## cesium sodium fluoride (CsNaF2) (R-3m)
PBEsol results
elastic constant C33: 53.51 GPa
elastic constant C44: 17.56 GPa
Poisson's ratio (Hill average): 0.298
longitudinal speed of sound in a polycrystal: 3.372 km/s
transverse speed of sound in a polycrystal: 1.810 km/s
elastic Debye temperature: 225.8 K

## AuCuSn8 intermetallic (C222), (010) face, film thickness 6.1 Å
r2SCAN results
work function: 3.83 eV

## Au3AgIn intermetallic (P3m1), (11-20) face, film thickness 9.2 Å
PBE results
work function: 4.62 eV

## B1 Ga1 P2 (R3m)
LDA results
calculated band gap: 0.28 eV

## MgZnF4 (P-421m), Al substituting for Zn, 1 in 4
PBE results
lattice constant a: 4.766 Å
lattice constant c: 6.273 Å
mean distance from the doped site to its 6 nearest neighbours: 1.864 Å
change in volume per atom: 0.989 %

## F2 La1 N2 V1 (Imma)
PET-MAD-S 1.6 (machine-learned potential) results
remark: without LO-TO splitting
highest zone-center phonon: 992 cm-1

## CoPtNi intermetallic (Imm2), (010) face, film thickness 8.9 Å
PBE results
magnetic moment: 0.97 μB/atom

## hafnium zirconium titanium sulfide (Hf4ZrTi3S16) (P-3m1)
rev-vdW-DF2 results
remark: doubtful: it includes the strain energy of another functional's geometry
formation energy: -1.69 eV/atom

## TaWSSe3 (P3m1)
LDA results
remark: doubtful
density of states within about 0.4 eV of the Fermi level: 0.382 states/eV per atom

## CoCu2 intermetallic (Fm-3m)
PBEsol results
remark: without LO-TO splitting
highest zone-center phonon: 266 cm-1

## cesium gold copper oxide (Cs2AuCuO2) (C2/m), (010) face, film thickness 8.7 Å
r2SCANh results
ionization potential: 2.87 eV

## Ga1 In1 S1 Se1 (R3m)
PET-OMAD-S+D3(BJ) (machine-learned potential) results
volume: 23.7 Å³/atom

## sodium indium fluoride (NaInF4) (R-3m), (11-20) face, film thickness 7.8 Å
HSE06@PBE results
calculated smallest direct gap: 6.465 eV

## InGaAs2 (P3m1), Sn substituting for In (site 1 of 2), 1 in 8
PBEsol results
calculated gap between filled and empty levels: 0.000 eV

## B2 RhAl (Pm-3m)
MACE-MPA-0 (machine-learned potential) results
volume: 13.5 Å³/atom

## zinc-blende CuCl (F-43m), (110) surface, 5.8 Å film
PBE results
remark: doubtful: the cells may differ in a second way, such as a distortion that only some of them made, so their differences needn't come from the stated change
ionization potential: 5.35 eV